First-principles data

Within GLLB-SC, HfZrSn2S8 (C2/m) (+2.4% biaxial strain in the (001) plane, other dimensions held) is found to have a theoretical VBM–CBM gap of 1.1 eV.
ordered YSc0.5In0.5N2 (Pmm2, no. 25) was studied in evGW0@r2SCAN, where its theoretical VBM–CBM gap equals 1.7 eV.
Within GW (G0W0@PBEsol), α-Ta2C (P-3m1) is found to have a theoretical VBM–CBM gap of 0.0 eV. Experimentally, it has a band gap of 0 eV (a metal, no gap).
Mg2CoCuO6 (R3, no. 146) was studied in HSE06, where its theoretical VBM–CBM gap equals 0.0 eV.
Within HSEsol, Cr2PtB2 (Immm) (remark: not the ground state; doubtful) is found to have a theoretical VBM–CBM gap of 0.0 eV.
Within CAM-B3LYP, ordered CdSnP0.5Sb1.5 (C2, no. 5) (+1.2% (001) biaxial strain) (remark: doubtful: the run may have ended in a false, metastable or unconverged electronic or spin state) is found to have a theoretical VBM–CBM gap of 0.2 eV.
RuNi5 (Amm2, no. 38) (+2.4% (010) biaxial strain) was studied in HSE06, where its theoretical VBM–CBM gap equals 0.0 eV.
Nb4W (I4/m, no. 87) was studied in HSE06, where its theoretical VBM–CBM gap equals 0.0 eV.
UBi2O6 (P-3m1, no. 164) was studied in DSH, where its theoretical VBM–CBM gap equals 3.3 eV.
ordered Nb0.5Ta0.5S1.25Se0.75 (P3m1, no. 156) (at p = 3 GPa) was studied in SG4, where its theoretical VBM–CBM gap equals 0.0 eV.
C7H7NO3S (P-1, no. 2) was studied in rVV10, where its theoretical VBM–CBM gap equals 1.5 eV.
Within HSE06, BaZrHf2O7 (C2, no. 5) is found to have a theoretical VBM–CBM gap of 5.2 eV.
Within HSE06, TaW6Al (P4/mmm, no. 123) is found to have a theoretical VBM–CBM gap of 0.0 eV.
CoRh3Cu4Al8 (Imm2, no. 44) ((001) biaxial strain, ε_∥ = +1.5%, ε_⊥ = 0) was studied in HSE06, where its theoretical VBM–CBM gap equals 0.0 eV.
MgHgZn2TeSe3 (P1) was studied in HSE06, where its theoretical VBM–CBM gap equals 1.7 eV.
AgCu2AsS4 (Pmn21) was studied in MS1, where its theoretical VBM–CBM gap equals 0.5 eV.
Within HSE03, MgLi2SiS4 (I-42m, no. 121) is found to have a theoretical VBM–CBM gap of 4.1 eV.
3R-LaCuO2 (+3% (11-20) biaxial strain) was studied in PBEsol+D3(BJ), where its theoretical VBM–CBM gap equals 2.5 eV.
Na2HgGeS4 (I-42m, no. 121) was studied in evGW@r2SCAN, where its theoretical VBM–CBM gap equals 3.1 eV.
Cu2HgSiSeTe3 (Cm) (Cm order with 50% unlike pairs) was studied in HSE06, where its theoretical VBM–CBM gap equals 0.0 eV.
BaCo2Ge (P63/mmc) (at 1.5 GPa) was studied in HSE06, where its theoretical VBM–CBM gap equals 0.0 eV.
Within MS1, Ru2CoAgAl6 (Amm2, no. 38) (at p = 20 GPa) is found to have a theoretical VBM–CBM gap of 0.0 eV.
Within PBEsol+SOC, TiTe3 (P4/mmm, no. 123) is found to have a theoretical VBM–CBM gap of 0.0 eV.
Within DD-PBE0, SOI2 (P21/c, no. 14) (at p = 1 GPa) is found to have a theoretical VBM–CBM gap of 1.9 eV.